Task: estimate the HSE result for Li3MgNi3O8 (lithium magnesium nickel oxide) (P1).
Answer: calculated band gap 2.1 eV

Q: What does GW (G0W0@r2SCAN) give for Zn2GeSiP4 (I-4)?
A: The calculated band gap is 2.0 eV.

Q: What does HSE give for intermetallic Mg2Au6Sn (C2/m)?
A: The calculated band gap is 0.0 eV.

Task: estimate the HSE result for BaCd2S3 (barium cadmium sulfide) (Cmc2_1).
Answer: calculated band gap 2.7 eV